DFT results

Ru(CH2CHCHCH2)(CO)3* → Ru(CH2CHCHCH)(CO)3* + H* on Ru(0001) precovered with 1.9 CH2CHCHCH2/nm², cell cross-section 1.59 nm^2 by optB88-vdW//rev-vdW-DF2 (remark: the same calculation in rev-vdW-DF2 missed its lab check on clean surfaces' barriers) -> E_TS relative to the gas-phase reactant -3.54 eV, TS energy shift, covered minus clean surface, gas-referenced 0.12 eV
surface reaction CH3CH(CH3)OH(ad) → CH3CH(CH2)OH(ad) + H(ad) on ethylbenzene-modified Mo(110) (1.7 molecules nm⁻²), 1.75 nm² cell, PhEt: ethylbenzene by optB88-vdW//rev-vdW-DF2 (remark: the same calculation in rev-vdW-DF2 missed its lab check on clean surfaces' barriers; the search may have missed a lower arrangement of the layer; any barrier to entering the layer is left out) -> E_TS relative to the gas-phase reactant -0.09 eV
reaction CH3OH* → CH3O* + H* on Rh(111) precovered with 1.3 hfac per nm², 1.57 nm² cell, hfac: hexafluoroacetylacetonate by r2SCAN+rVV10//rev-vdW-DF2 (remark: the same calculation in rev-vdW-DF2 missed its lab check on clean surfaces' barriers; the barrier may be too high, as the path starts above the reactants' lowest state; any barrier to entering the layer is left out; the slab's lower magnetic state isn't used) -> E_TS relative to the gas-phase reactant 0.01 eV